| Formula | Space group | Case | Method | Remark | Result |
|---|---|---|---|---|---|
| monoclinic HfO2 | P21/c | B on Hf's site, net spin 1 μB at charge 0 and 0 μB at charge -1 | DFT (r2SCAN) | it has rearranged away from the named sites; such values missed their lab check | ħΩ (charge 0, 0/-1 configuration coordinate) 25 meV; relaxation energy in charge state -1, from the equilibrium geometry of charge state 0 1.24 eV; S (q = -1, from the q = 0 geometry) 34; ħΩ (charge -1, 0/-1 configuration coordinate) 31 meV; PL FWHM (0 K, electron capture, initial charge 0) 0.58 eV |
| InGaZnO4 | P2/m | Co on Ga's site, with its cations ordered, net spin 3 μB at charge +1 and 4 μB at charge 0 | DD-r2SCAN | the spin is unsure; such values missed their lab check | ħΩ (charge +1, +1/0 configuration coordinate) 38 meV; relaxation energy in charge state 0, from the equilibrium geometry of charge state +1 1.00 eV; S (q = 0, from the q = +1 geometry) 22; ħΩ (charge 0, +1/0 configuration coordinate) 41 meV; PL FWHM (0 K, electron capture, initial charge +1) 0.55 eV |
| HfZrO4 | Pc | hafnium-site gallium, μ_tot(q = +1) = 2 μB, μ_tot(q = 0) = 1 μB, q = 0 in a metastable atomic configuration | hybrid DFT (HSE06) | the same atoms are lower as another defect; such values missed their lab check | ħΩ (charge +1, +1/0 configuration coordinate) 27 meV; relaxation energy in charge state 0, from the equilibrium geometry of charge state +1 1.23 eV; S (q = 0, from the q = +1 geometry) 36; ħΩ (charge 0, +1/0 configuration coordinate) 29 meV; PL FWHM (0 K, electron capture, initial charge +1) 0.48 eV |
| Ge | - | complex formed by substitutional nitrogen and substitutional silicon, overall spin moment 1 μB when the defect charge is 0, 0 μB when it is -1 | DFT (r2SCAN) | such values missed their lab check | ħΩ (charge 0, 0/-1 configuration coordinate) 14 meV; relaxation energy in charge state -1, from the equilibrium geometry of charge state 0 0.22 eV; S (q = -1, from the q = 0 geometry) 16; ħΩ (charge -1, 0/-1 configuration coordinate) 14 meV |
| β-Si3N4 | P63/m | Cr on Si's site, net spin 1 μB at charge +1 and 2 μB at charge 0 | DFT (r2SCAN) | such values missed their lab check | ħΩ (charge +1, +1/0 configuration coordinate) 70 meV; relaxation energy in charge state 0, from the equilibrium geometry of charge state +1 0.61 eV; S (q = 0, from the q = +1 geometry) 7.1; ħΩ (charge 0, +1/0 configuration coordinate) 73 meV; PL FWHM (0 K, electron capture, initial charge +1) 0.57 eV |
| alpha-quartz SiO2 | P3_221 | silicon-site iron, overall spin moment 3 μB when the defect charge is +1, 4 μB when it is 0 | DFT (r2SCAN) | such values missed their lab check | ħΩ (charge +1, +1/0 configuration coordinate) 33 meV; relaxation energy in charge state 0, from the equilibrium geometry of charge state +1 1.06 eV; S (q = 0, from the q = +1 geometry) 22; ħΩ (charge 0, +1/0 configuration coordinate) 37 meV; PL FWHM (0 K, electron capture, initial charge +1) 0.63 eV |
| 4H-SiC | P6_3mc | silicon-site gallium, at the h site of Si, total magnetic moment 1 μ_B for q = 0 and 0 μ_B for q = -1 | DD-r2SCAN | such values missed their lab check | ħΩ (charge 0, 0/-1 configuration coordinate) 41 meV; relaxation energy in charge state -1, from the equilibrium geometry of charge state 0 0.34 eV; S (q = -1, from the q = 0 geometry) 5.0; ħΩ (charge -1, 0/-1 configuration coordinate) 58 meV; PL FWHM (0 K, electron capture, initial charge 0) 0.40 eV |
| AlN | - | aluminum-site nickel, overall spin moment 2 μB when the defect charge is +1, 3 μB when it is 0 | DFT (r2SCAN) | such values missed their lab check | ħΩ (charge +1, +1/0 configuration coordinate) 54 meV; relaxation energy in charge state 0, from the equilibrium geometry of charge state +1 0.49 eV; S (q = 0, from the q = +1 geometry) 6.6; ħΩ (charge 0, +1/0 configuration coordinate) 60 meV; PL FWHM (0 K, electron capture, initial charge +1) 0.48 eV |
| hexagonal La2O3 | P-3m1 | Zn on La's site, net spin 2 μB at charge +1 and 1 μB at charge 0 | hybrid DFT (HSE06) | the same atoms are lower as another defect; such values missed their lab check | ħΩ (charge +1, +1/0 configuration coordinate) 21 meV; relaxation energy in charge state 0, from the equilibrium geometry of charge state +1 1.15 eV; S (q = 0, from the q = +1 geometry) 40; ħΩ (charge 0, +1/0 configuration coordinate) 24 meV; PL FWHM (0 K, electron capture, initial charge +1) 0.46 eV |
| monoclinic ZrO2 | P2_1/c | vacant zirconium site, overall spin moment 1 μB when the defect charge is -3, 0 μB when it is -4 | DFT (r2SCAN) | one charge is never the lowest (negative U); such values missed their lab check | ħΩ (charge -3, -3/-4 configuration coordinate) 34 meV; relaxation energy in charge state -4, from the equilibrium geometry of charge state -3 1.49 eV; S (q = -4, from the q = -3 geometry) 36; ħΩ (charge -4, -3/-4 configuration coordinate) 37 meV; PL FWHM (0 K, electron capture, initial charge -3) 0.63 eV |
| cubic In2O3 | - | indium-site aluminum, In site, CN = 6 (O), d_avg = 2.18 Å, M = 1 μB (q = +1), 0 μB (q = 0), metastable at q = +1 | hybrid DFT (HSE06) | such values missed their lab check | ħΩ (charge +1, +1/0 configuration coordinate) 27 meV; relaxation energy in charge state 0, from the equilibrium geometry of charge state +1 1.15 eV; S (q = 0, from the q = +1 geometry) 30; ħΩ (charge 0, +1/0 configuration coordinate) 34 meV; PL FWHM (0 K, electron capture, initial charge +1) 0.53 eV |
| GaN | - | nitrogen-site phosphorus, overall spin moment 1 μB when the defect charge is +1, 0 μB when it is 0 | DD-r2SCAN | such values missed their lab check | ħΩ (charge +1, +1/0 configuration coordinate) 33 meV; relaxation energy in charge state 0, from the equilibrium geometry of charge state +1 0.44 eV; S (q = 0, from the q = +1 geometry) 8.9; ħΩ (charge 0, +1/0 configuration coordinate) 41 meV; PL FWHM (0 K, electron capture, initial charge +1) 0.39 eV |
| α-Al2O3 | R-3c | aluminum-site yttrium, overall spin moment 1 μB when the defect charge is +1, 0 μB when it is 0 | hybrid DFT (HSE06) | such values missed their lab check | ħΩ (charge +1, +1/0 configuration coordinate) 45 meV; relaxation energy in charge state 0, from the equilibrium geometry of charge state +1 1.65 eV; S (q = 0, from the q = +1 geometry) 27; ħΩ (charge 0, +1/0 configuration coordinate) 55 meV; PL FWHM (0 K, electron capture, initial charge +1) 0.78 eV |
| monoclinic Ga2O3 | - | gallium-site technetium, Ga site, CN = 6 (O), d_avg = 2.00 Å, M = 1 μB (q = +3), 2 μB (q = +2), metastable at q = +3 | DFT (r2SCAN) | one charge would lose its carrier to a band; such values missed their lab check | ħΩ (charge +3, +3/+2 configuration coordinate) 31 meV; relaxation energy in charge state +2, from the equilibrium geometry of charge state +3 0.79 eV; S (q = +2, from the q = +3 geometry) 18; ħΩ (charge +2, +3/+2 configuration coordinate) 35 meV; PL FWHM (0 K, electron capture, initial charge +3) 0.47 eV |
| AlAs | - | aluminum-site cobalt, overall spin moment 2 μB when the defect charge is 0, 3 μB when it is -1 | HISS | such values missed their lab check | ħΩ (charge 0, 0/-1 configuration coordinate) 21 meV; relaxation energy in charge state -1, from the equilibrium geometry of charge state 0 0.20 eV; S (q = -1, from the q = 0 geometry) 7.4; ħΩ (charge -1, 0/-1 configuration coordinate) 24 meV; PL FWHM (0 K, electron capture, initial charge 0) 0.18 eV |
| Si | - | complex formed by a lattice vacancy and interstitial oxygen, overall spin moment 1 μB when the defect charge is +1, 0 μB when it is 0 | DFT (r2SCAN) | a lower electronic state was found; one charge would lose its carrier to a band; such values missed their lab check | ħΩ (charge +1, +1/0 configuration coordinate) 16 meV; relaxation energy in charge state 0, from the equilibrium geometry of charge state +1 0.24 eV; S (q = 0, from the q = +1 geometry) 22; ħΩ (charge 0, +1/0 configuration coordinate) 11 meV; PL FWHM (0 K, electron capture, initial charge +1) 0.09 eV |
| Si2N2O | Cmc2_1 | vacant oxygen site, overall spin moment 1 μB when the defect charge is +1, 0 μB when it is 0 | DFT (r2SCAN) | one charge is never the lowest (negative U); such values missed their lab check | ħΩ (charge +1, +1/0 configuration coordinate) 32 meV; relaxation energy in charge state 0, from the equilibrium geometry of charge state +1 1.75 eV; S (q = 0, from the q = +1 geometry) 34; ħΩ (charge 0, +1/0 configuration coordinate) 47 meV; PL FWHM (0 K, electron capture, initial charge +1) 0.70 eV |
| InP | - | indium-site lithium, overall spin moment 0 μB when the defect charge is 0, 1 μB when it is -1 | HISS | one vibration describes it poorly; such values missed their lab check | ħΩ (charge 0, 0/-1 configuration coordinate) 33 meV; S (q = -1, from the q = 0 geometry) 77; ħΩ (charge -1, 0/-1 configuration coordinate) 26 meV |